DFT results

Q: What does PBE0-1/3 give for Eu substituting for La in monoclinic LaTaO4 in P21/c (1 in 4)?
A: The calculated gap between filled and empty levels is 5.805 eV, the net spin moment of the cell is 6 μB and the largest spin moment on one atom is 5.884 μB.

Q: What does PBEsol+D3 give for Cd6Hg12Zn3Te20I in Cm?
A: The calculated gap between filled and empty levels is 0.000 eV.

Q: What does PBEsol give for neutral Cd_Pb in Pb2CdSeTe2 in P-3m1 (24-atom cell)?
A: The calculated gap between filled and empty levels is 0.140 eV.

Task: estimate the r2SCAN result for Li_Mg in MgTaRuIr in F-43m (1 in 8).
Answer: calculated gap between filled and empty levels 0.000 eV

Task: estimate the TPSSh result for neutral V_Sn in SnZrCl6 in R-3 (32-atom cell).
Answer: calculated gap between filled and empty levels 1.423 eV

Q: What does r2SCAN+D3(BJ) give for Br substituting for As in β-As2Te3 in R-3m (1 in 14)?
A: The calculated gap between filled and empty levels is 0.125 eV.

Q: What does SOGGA give for neutral Se_i in SnGe4SSe4 in Cm (30-atom cell)?
A: The calculated gap between filled and empty levels is 0.097 eV.

Task: estimate the rVV10 result for neutral I_S (site 1 of 2) in ZrS2I2 in C2/m (30-atom cell).
Answer: calculated gap between filled and empty levels 0.372 eV

Q: What does DD-r2SCANH+SOC give for a neutral Ba vacancy (4-fold site) in BaSn2O3 in C2 (36-atom cell) (remark: doubtful: the k-mesh, or the interpolation on it, may be too coarse)?
A: The calculated gap between filled and empty levels is 0.271 eV.

Task: estimate the LDA result for RbKCd2As2 in P4mm (remark: doubtful: the result may owe much to the strain of another method's geometry).
Answer: calculated gap between filled and empty levels 0.000 eV

Task: estimate the r2SCAN result for Re_Si (site 2 of 3) in orthorhombic BaSi2 (1 in 16).
Answer: calculated gap between filled and empty levels 0.000 eV

Q: What does r2SCAN+rVV10 give for Ge_Zn in stannite Cu2ZnSnS4 (1 in 4)?
A: The calculated gap between filled and empty levels is 0.092 eV.

Task: estimate the r2SCAN result for neutral V_As (site 2 of 4) in Ga6Al2As7Sb in Pmm2 (32-atom cell) (remark: doubtful: the moment doesn't fit the electron count, so bands are partly filled on this k-mesh).
Answer: calculated gap between filled and empty levels 0.000 eV

Q: What does PBEsol give for YSc6GaN8 in Pmm2?
A: The calculated gap between filled and empty levels is 0.087 eV.

Task: estimate the HSE06 result for neutral As_Ga (site 2 of 2) in Ga3Al5As8 in Cm (64-atom cell).
Answer: calculated gap between filled and empty levels 0.847 eV

Q: What does LDA give for Ge_In (site 3 of 7) in In7NP6 in Cm (1 in 21)?
A: The calculated gap between filled and empty levels is 0.000 eV.

Task: estimate the PBEsol result for tetragonal Mg2CoH5.
Answer: calculated gap between filled and empty levels 0.126 eV

Q: What does r2SCAN+rVV10 give for As_S (site 1 of 2) in Cu2Ga2S3Te in C2 (1 in 12)?
A: The calculated gap between filled and empty levels is 0.000 eV.

Q: What does HSE06+D3(BJ) give for Cu2As2ClF9 in P1 (far pair) (remark: not the ground state)?
A: The calculated gap between filled and empty levels is 3.918 eV, the net spin moment of the cell is 4 μB and the largest spin moment on one atom is 0.841 μB.

Q: What does r2SCAN give for P_N (site 4 of 4) in Ta7NbN8 in C2 (1 in 24)?
A: The calculated gap between filled and empty levels is 0.000 eV.

Q: What does r2SCAN+rVV10 give for a neutral Se vacancy in W2SSeTe2 in P3m1 (24-atom cell)?
A: The calculated gap between filled and empty levels is 0.000 eV.

Q: What does HSE06 give for I_Te (site 1 of 3) in Hg6SSe2Te3 in P1 (1 in 9)?
A: The calculated gap between filled and empty levels is 0.000 eV.

Q: What does ωB97X give for neutral H_i in Y2LuAlO6 in R-3 (30-atom cell)?
A: The calculated gap between filled and empty levels is 5.426 eV, the net spin moment of the cell is 1 μB and the largest spin moment on one atom is 0.375 μB.

Q: What does DD-RSH-CAM give for neutral V_Rb in Rb2CaMgSb2 in P-4m2 (24-atom cell)?
A: The calculated gap between filled and empty levels is 0.000 eV.

Task: estimate the PBEsol result for Ge_Ga in AgGaSTe in I2_12_12_1 (12.5% Ge).
Answer: calculated gap between filled and empty levels 0.000 eV

Q: What does HSE06 give for kesterite-type Cu2ZnGeTe4?
A: The calculated gap between filled and empty levels is 0.540 eV.

Task: estimate the PBEsol result for neutral V_In (site 3 of 5) in In5GaN6 in Cm (36-atom cell).
Answer: calculated gap between filled and empty levels 0.000 eV

Task: estimate the LDA result for GaAl5As5Sb in P3m1.
Answer: calculated gap between filled and empty levels 0.113 eV

Q: What does HSE06 give for Si_O in cubic perovskite BaZrO3 (8.33% Si)?
A: The calculated gap between filled and empty levels is 1.317 eV, the net spin moment of the cell is 2 μB and the largest spin moment on one atom is 0.820 μB.

Q: What does PBEsol+D3 give for neutral As_In (site 3 of 3) in In7AlAs8 in I-4m2 (32-atom cell)?
A: The calculated gap between filled and empty levels is 0.000 eV.

Task: estimate the DSH result for neutral V_I (site 1 of 2) in AgI in P6_3mc (32-atom cell).
Answer: calculated gap between filled and empty levels 0.000 eV

Task: estimate the HSE06 result for Si_N (site 1 of 7) in Ga6AlN7 in R3m (4.76% Si).
Answer: calculated gap between filled and empty levels 0.000 eV